Computed values

Compound; Space group; Case; Functional; Result
NbWS3Se; P3m1, No. 156; -; rVV10; "density 6.263 g/cm^3; average nearest-neighbor distance ⟨dNN⟩ 2.494 Å; unit-cell edge length a 3.329 Å; unit-cell edge length c 12.48 Å; ⟨dNN⟩ (W site, 6-fold coordination) 2.515 Å"
Sr2IrGa; R3m, No. 160; -; DFT-r2SCAN; "density 5.503 g/cm^3; average nearest-neighbor distance ⟨dNN⟩ 2.863 Å; unit-cell edge length a 4.306 Å; ⟨dNN⟩ (Ir site, 3-fold coordination) 2.486 Å"
Al3Ga2PAs4; Imm2, No. 44; -; DFT-r2SCAN; "density 4.098 g/cm^3; average nearest-neighbor distance ⟨dNN⟩ 2.433 Å; unit-cell edge length a 3.982 Å; lattice constant b 3.983 Å; unit-cell edge length c 28.15 Å; ⟨dNN⟩ (Al site, 4-fold coordination) 2.441 Å"
Sc2NiAl; P4/mmm, No. 123; -; DFT-r2SCAN; "density 4.167 g/cm^3; average nearest-neighbor distance ⟨dNN⟩ 2.787 Å; unit-cell edge length a 3.226 Å; unit-cell edge length c 6.725 Å; ⟨dNN⟩ (Ni site, 8-fold coordination) 2.737 Å"
NbRuSb half-Heusler; -; biaxially strained by -3.6% in the (001) plane; DFT-r2SCAN; "density 9.297 g/cm^3; average nearest-neighbor distance ⟨dNN⟩ 2.639 Å; shortest bond length from Ru to its first coordination sphere 2.639 Å; maximum first-shell bond length around ruthenium 2.639 Å; strain perpendicular to the (001) plane 3.737 %"
LaSeF; R-3m; -; DFT-r2SCAN; "density 5.206 g/cm^3; average nearest-neighbor distance ⟨dNN⟩ 2.746 Å; unit-cell edge length a 4.324 Å; unit-cell edge length c 28.00 Å; ⟨dNN⟩ (Se site, 4-fold coordination) 2.997 Å"
RbNaAuSb; Ama2, No. 40; -; DFT-r2SCAN; "density 5.435 g/cm^3; average nearest-neighbor distance ⟨dNN⟩ 3.023 Å; unit-cell edge length a 6.619 Å; lattice constant b 7.601 Å; unit-cell edge length c 10.38 Å; ⟨dNN⟩ (Sb site, 2-fold coordination) 2.657 Å"
Pb3CdSe4; R-3m, No. 166; -; DFT-PBEsol; "density 8.145 g/cm^3; average nearest-neighbor distance ⟨dNN⟩ 2.966 Å; unit-cell edge length a 4.235 Å; unit-cell edge length c 41.34 Å; ⟨dNN⟩ (Cd site, 6-fold coordination) 2.857 Å"